Compound, Symmetry, System, Method, Position of filled surface states above the valence band edge [eV], Average surface stress (f_xx + f_yy)/2 (positive in tension) [N/m]
SrHf(AsO4)2(11-2) surface, "C2/m, No. 12", O termination above O and O, r²SCAN, 0.49, 0.8